Task: estimate the r2SCAN+rVV10 result for LiCl$_{5}$ (Cm).
Answer: Cl 3p electron count per atom (filled states) 5.1 and barycentre of the filled part of the Cl 3p band referenced to the valence band edge E$_{v}$ -2.48 eV

Task: estimate the r2SCAN meta-GGA result for SrZn$_{2}$Ge$_{2}$ (P4/nmm).
Answer: C$_{abs}$/V of a small sphere in water (400–700 nm) 11 μm²/μm³ and C$_{abs}$/V of a small sphere in water (700–1350 nm) 7.3 μm²/μm³